Computed values

thermal ALD of NiSi on Ni/Si-terminated NiSi(111) from Ni(CH2CHCH2)Cp, then SiH4, then H2, doses: 10 Pa for 2 s then 100 Pa for 10 s then 100 Pa for 10 s, with 5 s purges by a mean-field microkinetic model on rev-vdW-DF2 (worse than guessing on published processes) (remark: this model missed its lab check; the model has no sink for the precursor's carbon, so any that stays limits growth; no growth of NiSi, with solid SiC favoured; that may be false, as this functional puts deposition too far uphill; a gap in growth may be false, as a full layer can jam in the model) => net Ni atom uptake per ALD cycle at 300 °C 0.018 atoms/nm², net Si atom uptake per ALD cycle at 300 °C 0.036 atoms/nm²